Q: What does PBE give for ordered Hf<sub>0.25</sub>Zr<sub>0.75</sub>O<sub>2</sub> in I-42m (-2.4% equibiaxial strain in (001))?
A: The strain perpendicular to the (001) plane is 1.211 %.